First-principles data

According to HISS, monoclinic ordered SiSe₀.₂₅S₀.₇₅ (C2) (remark: doubtful: it includes the strain energy of another functional's geometry) has a mixing energy relative to SiS and SiSe in the C2/m structure of 0.473 meV atom⁻¹. At the HISS level, monoclinic ordered SiSe₀.₅S₀.₅ (C2) (remark: doubtful: it includes the strain energy of another functional's geometry) shows a mixing energy relative to SiS and SiSe in the C2/m structure of 0.787 meV atom⁻¹.